First-principles data

PBE0-D3(BJ)//ωB97X-D3(BJ) gives the gas-phase dissociative ionization e⁻ + SiMe(NMe2)3 → Si(NMe2)3 + CH3⁺ + 2 e⁻ (remark: not checked against measurements) a 0 K thermochemical threshold energy of 13.76 eV. scalar-relativistic r2SCAN gives a free pair of neutral lithium and strontium atoms (lowest electronic state found) a highest occupied molecular orbital energy at a separation of 2.4 Å of -2.68 eV, a highest occupied molecular orbital energy at a separation of 2.6 Å of -2.47 eV, a highest occupied molecular orbital energy at a separation of 2.8 Å of -2.72 eV and a highest occupied molecular orbital energy at a separation of 3 Å of -2.76 eV. rev-vdW-DF2 predicts that *Al(CH3)ClI → *Al(CH3)Cl + *I on Al3Ta(110) (Al-terminated) (remark: this method missed its lab check) has a forward barrier Ea,fwd, referenced to the adsorbed reactant of 0.35 eV and a TS energy vs. gas-phase reactant of -1.76 eV. hybrid DFT (HSE06) predicts that an arsenic interstitial (As_{i}) in c-silicon (charge 0, spin 1/2, about Cs symmetry, nucleus: Si with 1 As at 2.27 Å and 3 Si at 2.31 to 2.36 Å, 2.27 Å from the atom with the most spin) (remark: the isotropic part lacks core polarization) has a weakest principal silicon-29 hyperfine coupling of 12.1 MHz, a ²⁹Si A-tensor principal component of second-largest magnitude of 13.4 MHz and a ²⁹Si principal hyperfine coupling constant of largest magnitude of 15.2 MHz. optB88-vdW//r2SCAN+rVV10 predicts that the reaction Hf(NEtMe)4 → HfC12H32N4(H)* (in which the surface's O-H bond parts, with what it took from the surface in brackets; Hf(NEtMe)4 = tetrakis(ethylmethylamido)hafnium) at a full inhibitor layer of trimethoxy(propyl)silane (bound by Si(nPr)(OMe)3 + H* → SiC5H13O2* + CH4O; 2.5 per nm²) on amorphous HfO2 with 6.7 OH per nm² (1.19 nm² cell) (remark: not checked against measurements; an unconfirmed saddle; one patch of a glass that a learned potential made) has a TS energy relative to separated reactants of 0.99 eV, an ETS − EIS, with the adsorbed state as initial state (IS) of 2.04 eV and an inhibitor-induced shift in transition-state energy (inhibited minus uninhibited surface, each at its best site) of 2.72 eV. LAK on r2SCAN geometries gives an O atom (bonded to 2 In and 2 Zn at 1.92 to 2.29 Å) in amorphous InGaZnO_x (In/Ga/Zn molar ratio 5/1/6) (defect-free, quenched sample 3) (remark: such values missed their lab check; a learned potential made the glass) a C_Q (e²qQ/h) of ¹⁷O of -1.49 MHz. transition-state theory on r2SCAN+rVV10 predicts that the reaction [C5H7O2]* + HfCp2Cl2 → Cl* + [C5H7O2]Hf(C5H5)2Cl* (HfCp2Cl2 = dichlorobis(cyclopentadienyl)hafnium) at a full inhibitor layer of acetylacetone (enol) (bound by Hacac → C5H7O2* + ½ H2; 2.7 per nm²) on clean (110) facet of W (1.48 nm² cell, gas at 10 Pa) (remark: not checked against measurements; an unconfirmed saddle; with estimated vibrations) has a log10 of the net turnover frequency in s⁻¹ at 150 °C, neglecting competing reactions of -22.3, a log10 of the net turnover frequency in s⁻¹ at 250 °C, neglecting competing reactions of -18.4 and a log10 of the net turnover frequency in s⁻¹ at 350 °C, neglecting competing reactions of -15.8. r2SCAN+rVV10 predicts that Ru on Mo's site beside a vacancy of S in free-standing monolayer 2H-MoS2 (remark: not checked against measurements) has a binding energy (neutral defects, energy cost of separating the pair) of 1.63 eV.